Simulation summary

Cs$_{2}$AgGaBr$_{6}$ (P4/mmm, No. 123) / HSEsol / average volume per atom 31.0 Å3/atom
CoMnO$_{2}$ (P2$_{1}$/c, No. 14) / r2SCAN+U / max. atomic moment 3.98 μB / magnetisation μ$_{0M}$ 0.00 T / energy of the lowest non-ferromagnetic order relative to the ferromagnetic state -101 meV per magnetic atom
Ta$_{4}$BeSi (P4/nbm, No. 125) / PBE / ρ 13.53 g cm⁻³ / E$_{coh}$ per atom 7.26 eV atom⁻¹ / electronic density of states at the Fermi level N(E$_{F}$) 0.51 per eV per atom
Ba$_{2}$LuSbO$_{6}$ (Fm$\bar{3}$m, No. 225), ISPIN = 1 / r2SCAN / formation enthalpy -2.96 eV atom⁻¹
Hf$_{3}$Si$_{2}$ (P4/mbm, No. 127) / PBE / average volume per atom 18.1 Å3/atom
Gd$_{4}$C$_{2}$OF$_{2}$ (P$\bar{3}$m1, No. 164) / r2SCAN+rVV10 / formation enthalpy -2.23 eV atom⁻¹
YRh$_{2}$Ga$_{2}$ (I4/mmm, No. 139) / r2SCAN / G 46 GPa / modulus of elasticity in tension 123 GPa
UTa$_{4}$Si$_{3}$ (I4/mcm, No. 140) / PBE / max. atomic moment 1.51 μB / magnetisation μ$_{0M}$ 0.00 T / absolute DOS spin polarization at E$_{F}$ 0.0 % / energy of the lowest non-ferromagnetic order relative to the ferromagnetic state -3 meV per magnetic atom
Rh2UO6 (P-31m) / r2SCAN+U / G 74 GPa / modulus of elasticity in tension 200 GPa
BaPbHf$_{2}$O$_{6}$ (R3m, No. 160) / PBE / ρ 8.92 g cm⁻³ / energy relative to the most stable decomposition products 9 meV/atom / E$_{coh}$ per atom 6.55 eV atom⁻¹
NaLaHf$_{2}$S$_{6}$ (C2/m, No. 12) / r2SCAN / G 18 GPa / modulus of elasticity in tension 44 GPa
NiGeO3 (R-3) / r2SCAN / ρ 6.21 g cm⁻³ / energy relative to the most stable decomposition products 28 meV/atom / E$_{coh}$ per atom 4.98 eV atom⁻¹
NiMnO(AsO$_{4}$) (C2/c, No. 15) / PBE+U / ρ 4.60 g cm⁻³
CaB2S4 (I-4) / r2SCAN+rVV10 / formation enthalpy -1.01 eV atom⁻¹
HgZn$_{2}$Cl$_{6}$ (C2/m, No. 12) / an optimally tuned hybrid with spin-orbit coupling / calculated VBM–CBM gap 5.81 eV
ordered CsIn$_{0.5}$Ga$_{0.5}$Br$_{3}$ (Fm$\bar{3}$m, No. 225) / r2SCAN+rVV10 / total magnetic moment per atom 0.00 μB/atom